Al2PAs in P-4m2 (+1.2% uniaxial strain along [001]) was studied in GGA-PBEsol, where its energy relative to the unstrained cell equals 0.758 meV/atom and its uniaxial stress, positive in tension equals 0.954 GPa. ordered Mg0.4Hg0.6Se0.6Te0.4 in No. 160 (+3% biaxial strain parallel to (0001), zero out-of-plane strain) was studied in GGA-PBEsol, where its energy relative to the unstrained cell equals 16.38 meV/atom and its mean in-plane stress, positive in tension equals 2.716 GPa. B2NP in P-4m2 (-2% biaxial strain in the (001) plane) was studied in GGA-PBEsol, where its energy relative to the unstrained cell equals 11.43 meV/atom and its mean in-plane stress, positive in tension equals -10.75 GPa. Au4V in No. 139 (biaxial ε_∥ = -3%, (001) plane) was studied in MACE-MPA-0 (machine-learned potential), where its energy relative to the unstrained cell equals 14.81 meV/atom and its mean in-plane stress, positive in tension equals -5.165 GPa. SnLiRbCl6 in No. 149 (biaxial ε_∥ = +1.6%, (0001) plane) was studied in PET-OMat-S+D3(BJ) (machine-learned potential), where its energy relative to the unstrained cell equals 1.222 meV/atom and its mean in-plane stress, positive in tension equals 0.412 GPa. Within PET-OMAD-S (machine-learned potential), Sn3NiBa in No. 107 (biaxial ε_∥ = -2%, (001) plane) is found to have an energy relative to the unstrained cell of 6.244 meV/atom and a mean in-plane stress, positive in tension of -2.109 GPa. ordered Cs0.5Rb0.5VN2 in No. 216 (+2% strain along [110], no Poisson relaxation) was studied in DFT-LDA, where its energy relative to the unstrained cell equals 3.880 meV/atom and its uniaxial stress, positive in tension equals 3.525 GPa. wurtzite zinc(II) selenide (biaxial ε_∥ = -3%, (10-10) plane) was studied in WC, where its energy relative to the unstrained cell equals 13.53 meV/atom and its mean in-plane stress, positive in tension equals -3.211 GPa. Ga2SeTe2 in Imm2 (+2% biaxial strain in the (001) plane) was studied in DFT-LDA, where its energy relative to the unstrained cell equals 4.387 meV/atom and its mean in-plane stress, positive in tension equals 1.306 GPa. Ba2BiTaO6 in R-3 (-2% biaxial strain in the (10-10) plane) was studied in GGA-PBEsol, where its energy relative to the unstrained cell equals 6.055 meV/atom and its mean in-plane stress, positive in tension equals -3.672 GPa. ordered Sc0.375In0.375Al0.25N in No. 10 (under uniaxial strain of -2% in the [010] direction) was studied in GGA-PBEsol, where its energy relative to the unstrained cell equals 4.769 meV/atom and its uniaxial stress, positive in tension equals -7.037 GPa. Within r²SCAN, Al2CdSeTe3 in No. 1 (under uniaxial strain of +3% in the [010] direction) is found to have an energy relative to the unstrained cell of 2.706 meV/atom and a uniaxial stress, positive in tension of 0.941 GPa. CV2 in P-3m1 (+2.4% uniaxial strain along [11-20], other dimensions held) was studied in GFN1-xTB (tight binding), where its energy relative to the unstrained cell equals 5.560 meV/atom and its uniaxial stress, positive in tension equals 5.481 GPa. Within MACE-MPA-0 (machine-learned potential), gold monochloride (AuCl) in No. 141 (biaxial ε_∥ = -1.5%, (001) plane) is found to have an energy relative to the unstrained cell of 0.692 meV/atom and a mean in-plane stress, positive in tension of -0.252 GPa. InAl3P2As2 in R3m (-1% biaxial strain in the (0001) plane) was studied in r2SCAN-L, where its energy relative to the unstrained cell equals 2.744 meV/atom and its mean in-plane stress, positive in tension equals -1.727 GPa. Al5As4Sb in I-4m2 (-1% uniaxial strain along [001]) was studied in GFN1-xTB (tight binding), where its energy relative to the unstrained cell equals 0.307 meV/atom and its uniaxial stress, positive in tension equals -0.421 GPa. Within r2SCAN+D3(BJ), ordered Hf0.75Ti0.25O2 in No. 12 (biaxial ε_∥ = -2.4%, (001) plane) is found to have an energy relative to the unstrained cell of 13.84 meV/atom and a mean in-plane stress, positive in tension of -7.734 GPa. ordered Hg0.25Mg0.75Te in No. 38 (+2% strain along [001], no Poisson relaxation) was studied in r²SCAN, where its energy relative to the unstrained cell equals 2.033 meV/atom and its uniaxial stress, positive in tension equals 0.944 GPa. wurtzite indium(III) phosphide (under uniaxial strain of +0.75% in the [1-100] direction) was studied in Vashishta (force field), where its energy relative to the unstrained cell equals 0.367 meV/atom and its uniaxial stress, positive in tension equals 0.609 GPa. gray tin (tin) (under uniaxial strain of -2% in the [110] direction) was studied in PET-MAD-S 1.6 (machine-learned potential), where its energy relative to the unstrained cell equals 2.573 meV/atom and its uniaxial stress, positive in tension equals -1.078 GPa. Tl2BaSn2Te4 in C2/m (-1.5% uniaxial strain along [010]) was studied in r2SCAN+rVV10, where its energy relative to the unstrained cell equals 1.063 meV/atom and its uniaxial stress, positive in tension equals -0.643 GPa. Within rVV10, SnTiZrS6 in No. 156 (under uniaxial strain of +2% in the [11-20] direction) (remark: doubtful: the cells may differ in a second way, such as a distortion that only some of them made, so their differences needn't come from the stated change) is found to have an energy relative to the unstrained cell of 2.851 meV/atom. cubic mercuric telluride in No. 216 (biaxial ε_∥ = -4.5%, (001) plane) was studied in Stillinger-Weber (force field), where its energy relative to the unstrained cell equals 21.81 meV/atom and its mean in-plane stress, positive in tension equals -2.291 GPa. ordered AlAs0.2Sb0.8 in No. 160 ([0001], [11-20] shear strain component = +1.5%) was studied in GGA-PBEsol, where its energy relative to the unstrained cell equals 0.525 meV/atom and its shear stress equals 0.402 GPa.